{"formula": "Hf2TaZrS8", "sg": "P3m1", "xc": "optB88-vdW", "formation energy from the elements [eV atom⁻¹]": -1.63}